When p-type carriers in hexagonal La3MgAlS7 [#173] is calculated with r2SCAN + spin-orbit coupling, the Seebeck coefficient at 300 K and a carrier concentration of 1e+18 cm⁻³ is 534 μV K⁻¹, the Seebeck coefficient at 300 K and a carrier concentration of 1e+19 cm⁻³ is 340 μV K⁻¹, the Seebeck coefficient at 300 K and a carrier concentration of 1e+20 cm⁻³ is 170 μV K⁻¹ and the Seebeck coefficient at 300 K and a carrier concentration of 1e+21 cm⁻³ is 62 μV K⁻¹.
When trigonal EuIr2P2 [#154] is calculated with r²SCAN, the V/N is 18.2 Å³/atom.
We ran r²SCAN on orthorhombic Ca2In [#62] and found that its ω_p is 1.9 eV, its rms Fermi velocity √⟨v_F²⟩ is 0.27 ×10⁶ m/s, its logarithmic moment ω_ln of the Eliashberg function is 8.7 meV, its coupling-weighted RMS phonon energy is 12 meV, its product λ⟨ω²⟩ of electron-phonon coupling strength and mean-square phonon energy is 49 meV² and its λ-weighted median phonon energy is 8.2 meV.
We ran r²SCAN on PdP2 [C2/c] (at 300 K) and found that its median MFP of heat-carrying phonons is 200 nm, its κ-weighted median phonon speed is 3.1 km s⁻¹ and its κ-weighted median phonon relaxation time is 64 ps.
We ran HSE on triclinic Rb2UO2Cl4·2H2O [#2] and found that its electronic contribution to the dielectric constant is 2.48, its n is 1.58, its double refraction is 0.072, its reflectivity below the band gap is 0.050 and its electronic polarizability is 23.6 Å³ per formula unit.
When CsGaS3 [P21/c] is calculated with r2SCAN and r2SCAN+rVV10, the static dielectric constant κ is 7.4.
When rhombohedral BaSrNF [#160] (T = 300 K) is calculated with r²SCAN, the κ_lat (a axis) is 3.5 W/(m·K), the κ_lat (b axis) is 3.5 W/(m·K) and the phonon thermal conductivity parallel to c is 1.6 W/(m·K).
We ran HSE06 + spin-orbit coupling on electrons in BiSiSe3 [R-3] and found that its maximum S²σ/τ at 300 K is 5.1 ×10¹⁰ W/(m K² s), its maximum S²σ/τ at 600 K is 13 ×10¹⁰ W/(m K² s) and its maximum S²σ/τ at 900 K is 19 ×10¹⁰ W/(m K² s).